DFT results

Crystal, System, Functional, Remark, Result
"WSi2 (C11b), (112)[1-10] symmetric tilt GB, Cl on Si site", Γ = 1/0.82 atoms/nm², PBEsol, not checked against measurements, "Rice-Wang change in work of separation per solute atom, solute at its most stable site on either fracture surface (negative if embrittling) -2.75 eV"
Mo segregated at the Σ7 (21-30)[0001] symmetric tilt grain boundary in hcp Ru, Γ = 1/0.61 atoms/nm², PBEsol, only its sign in r2SCAN was checked against measurements; the host has moments that may be an artifact, "Rice-Wang ΔW_sep per solute, no solute migration to a better surface site after cleavage (< 0 embrittling) 0.27 eV"
interstitial O at the Σ7 (321)[-111] symmetric tilt grain boundary in CsCl-type RuAl, Γ = 1/1.00 atoms/nm², PBEsol, not checked against measurements, "Rice-Wang ΔW_sep per solute, no solute migration to a better surface site after cleavage (< 0 embrittling) -1.21 eV"
P substituting for Si at the coincidence interface of tetragonal MoSi2(110) with Ti-terminated TiN(111), "one solute atom per 0.71 nm², matched at 4:9 surface cells, rotated by 0.1°, TiN strained by 0.9% and 0.6%", PBEsol, "the same calculation in r2SCAN missed its lab check; an idealized interface, with no sites tried inside the TiN; the conductor would break within itself first", "ΔW_sep per solute atom (Rice-Wang), solute on the MoSi2 fracture surface, negative for embrittlement 0.21 eV"
O at the Σ17 (530)[001] symmetrical tilt grain boundary in body-centred cubic Mo, Γ = 1/0.87 atoms/nm², RPBE, only its sign in r2SCAN was checked against measurements, "Rice-Wang change in work of separation per solute atom, solute at its most stable site on either fracture surface (negative if embrittling) -2.44 eV"
interstitial N at the (112)[1-10] symmetric tilt grain boundary in C11b MoSi2, Γ = 1/0.82 atoms/nm², PBEsol, not checked against measurements, "Rice-Wang change in work of separation per solute atom, solute at its most stable site on either fracture surface (negative if embrittling) -1.87 eV"
S substituting for Si at the coincidence interface of tetragonal MoSi2(110) with Ta-terminated WC-type TaN(0001), "one solute atom per 0.71 nm², matched at 4:9 surface cells, rotated by 0.1°, TaN strained by 2.8% and 2.5%", r²SCAN, "this method missed its lab check; an idealized interface, with no sites tried inside the TaN; the host has moments that may be an artifact; the conductor would break within itself first", "ΔW_sep per solute atom (Rice-Wang), solute on the TaN fracture surface, negative for embrittlement -3.75 eV; solute-induced change in the work of separation per unit area, with the solute left on the TaN fracture surface -0.85 J/m²"
Sb substituting for Si at the coincidence interface of tetragonal WSi2(110) with Si-terminated 3C-SiC(111), "one solute atom per 0.71 nm², matched at 4:9 surface cells, rotated by 0.2°, SiC strained by -1.7% and -2.5%", r²SCAN, "this method missed its lab check; an idealized interface, with no sites tried inside the SiC; includes a transfer of charge that parted faces wouldn't have", "ΔW_sep per solute atom (Rice-Wang), solute on the SiC fracture surface, negative for embrittlement -2.10 eV; solute-induced change in the work of separation per unit area, with the solute left on the SiC fracture surface -0.47 J/m²"
Ti-segregated Cu(001)/TiN(001) coincidence interface, "solute coverage 1 atom per 0.83 nm², 13:9 coincidence cell, 33.7° rotation, TiN strained 1.5% and 1.5%", RPBE, "the same calculation in r2SCAN missed its lab check; an idealized interface, with no sites tried inside the TiN", "ΔW_sep per solute atom (Rice-Wang), solute on the TiN fracture surface, negative for embrittlement 3.24 eV"
Si_Al substitution at the CSL Σ7 (321)[-111] symmetric tilt boundary in NiAl (CsCl structure), Γ = 1/0.92 atoms/nm², RPBE, not checked against measurements, "Rice-Wang ΔW_sep per solute, no solute migration to a better surface site after cleavage (< 0 embrittling) 0.13 eV"
Σ3 (111)[1-10] symmetric tilt CSL boundary in CsCl-type RhAl with Rh substituted by Ti, Γ = 1/0.61 atoms/nm², PBEsol, not checked against measurements; the fracture surfaces are metastable, "Rice-Wang ΔW_sep per solute, no solute migration to a better surface site after cleavage (< 0 embrittling) -0.60 eV"
Mn at the Σ5 symmetric tilt grain boundary on the (210) plane with [001] tilt axis in fcc Cu, Γ = 1/0.86 atoms/nm², RPBE, only its sign in r2SCAN was checked against measurements, "Rice-Wang change in work of separation per solute atom, solute at its most stable site on either fracture surface (negative if embrittling) 0.29 eV"
As substituting for Si at the coincidence interface of tetragonal WSi2(110) with Ta-terminated WC-type TaN(0001), "one solute atom per 0.71 nm², matched at 4:9 surface cells, rotated by 0.2°, TaN strained by 3.1% and 2.3%", r²SCAN, "this method missed its lab check; an idealized interface, with no sites tried inside the TaN; the host has moments that may be an artifact; the conductor would break within itself first", "ΔW_sep per solute atom (Rice-Wang), solute on the TaN fracture surface, negative for embrittlement -2.42 eV; solute-induced change in the work of separation per unit area, with the solute left on the TaN fracture surface -0.55 J/m²"
Ti substituting for Al at the (101)[010] symmetric tilt grain boundary in θ-CuAl2, one solute atom per 0.92 nm², RPBE, not checked against measurements; a lower structure of the clean boundary exists, "Rice-Wang change in work of separation per solute atom, solute at its most stable site on either fracture surface (negative if embrittling) 0.24 eV"
H segregated to the coincidence interface between Ru(0001) and N-terminated wurtzite AlN(000-1), "solute coverage 1 atom per 0.76 nm², 4:3 coincidence cell, 30° rotation, AlN strained 0.5% and 0.5%", r²SCAN, "this method missed its lab check; an idealized interface, with no sites tried inside the AlN", "Δ(2γ_int) per solute atom in the Rice-Wang model, solute on the Ru fracture surface (negative = embrittling) -0.89 eV; ΔW_sep per unit area, solute staying with the Ru slab on separation -0.19 J/m²"
Cl segregant at the coincidence interface between Ir(111) and β-Si3N4(0001), "solute coverage 1 atom per 1.60 nm², 25:3 coincidence cell, 30° rotation, Si3N4 strained 3.2% and 3.2%", r²SCAN, "this method missed its lab check; an idealized interface, with no sites tried inside the Si3N4; may not be fully relaxed; includes a transfer of charge that parted faces wouldn't have", "ΔW_sep per solute atom (Rice-Wang), solute on the Si3N4 fracture surface, negative for embrittlement -2.32 eV; solute-induced change in the work of separation per unit area, with the solute left on the Si3N4 fracture surface -0.23 J/m²"
Ti at the coincidence interface of Cu(111) with Si-terminated 3C-SiC(111), "one solute atom per 0.72 nm², matched at 13:9 surface cells, rotated by 13.9°, SiC strained by -1.4% and -1.4%", r²SCAN, "this method missed its lab check; an idealized interface, with no sites tried inside the SiC; the conductor would break within itself first", "Δ(2γ_int) per solute atom in the Rice-Wang model, solute on the Cu fracture surface (negative = embrittling) 0.75 eV; ΔW_sep per unit area, solute staying with the Cu slab on separation 0.17 J/m²"
S at the coincidence interface of Ir(111) with Ta-terminated WC-type TaN(0001), "one solute atom per 1.02 nm², matched at 16:13 surface cells, rotated by 13.9°, TaN strained by 2.7% and 2.7%", r²SCAN, "this method missed its lab check; an idealized interface, with no sites tried inside the TaN; the host has moments that may be an artifact; the conductor would break within itself first", "Δ(2γ_int) per solute atom in the Rice-Wang model, solute on the Ir fracture surface (negative = embrittling) -3.95 eV; ΔW_sep per unit area, solute staying with the Ir slab on separation -0.62 J/m²"
S on the Al site at the Σ11 (113)[1-10] symmetric tilt grain boundary in L1_2 Al3Sc, Γ = 1/1.11 atoms/nm², r²SCAN, not checked against measurements, "Rice-Wang change in work of separation per solute atom, solute at its most stable site on either fracture surface (negative if embrittling) -1.53 eV; change in work of separation per unit area (solute at its most stable site on either fracture surface) -0.22 J/m²; FS segregation energy of the solute from a substitutional site in bulk Al3Sc, minimum-energy site on either fracture surface (negative = bound) -2.54 eV"
Cl substituting for Ni at the coincidence interface of Pnma NiSi(010) with Ta-terminated WC-type TaN(0001), "solute coverage 1 atom per 1.42 nm², 5:19 coincidence cell, 7.4° rotation, TaN strained 3.5% and -3%", RPBE, "the same calculation in r2SCAN missed its lab check; an idealized interface, with no sites tried inside the TaN; the conductor would break within itself first", "ΔW_sep per solute atom (Rice-Wang), solute on the NiSi fracture surface, negative for embrittlement -3.76 eV"
interstitial B at the coincidence interface of NiAl(110) with bcc Ta(110), "one solute atom per 0.70 nm², matched at 2:3 surface cells, rotated by 0°, Ta strained by 0.1% and 0.1%", RPBE, "the same calculation in r2SCAN missed its lab check; an idealized interface, with no sites tried inside the Ta; the conductor would break within itself first", "ΔW_sep per solute atom (Rice-Wang), solute on the NiAl fracture surface, negative for embrittlement 1.73 eV"
S segregated to the Ir(111)/Ru(0001) coherent interface, "Γ = 1/0.77 atoms/nm², 1:1 interface supercell, twisted by 0°, Ru lattice strained 0.5% and 0.5%", r²SCAN, "this method missed its lab check; an idealized interface, with no sites tried inside the Ru; the conductor would break within itself first", "Δ(2γ_int) per solute atom in the Rice-Wang model, solute on the Ir fracture surface (negative = embrittling) -4.78 eV; ΔW_sep per unit area, solute staying with the Ir slab on separation -1.00 J/m²"
interstitial O at the metastable form of the coincidence interface of Si-terminated NiSi2(111) with N-terminated TiN(111), "solute coverage 1 atom per 0.88 nm², 7:12 coincidence cell, 10.9° rotation, TiN strained -2.8% and -2.8%", r²SCAN, "this method missed its lab check; an idealized interface, with no sites tried inside the TiN; the clean interface may be only metastable; a lower, rearranged form isn't counted; the fracture surfaces are metastable; a lower, rearranged form on a fracture surface isn't counted; the conductor would break within itself first", "ΔW_sep per solute atom (Rice-Wang), solute on the NiSi2 fracture surface, negative for embrittlement -0.38 eV; solute-induced change in the work of separation per unit area, with the solute left on the NiSi2 fracture surface -0.07 J/m²"
C at the coincidence interface of Mo(110) with Ti-terminated TiN(111), "one solute atom per 0.98 nm², matched at 14:13 surface cells, rotated by 0.8°, TiN strained by 0.2% and -2.7%", PBEsol, "the same calculation in r2SCAN missed its lab check; an idealized interface, with no sites tried inside the TiN", "Δ(2γ_int) per solute atom in the Rice-Wang model, solute on the Mo fracture surface (negative = embrittling) 0.77 eV"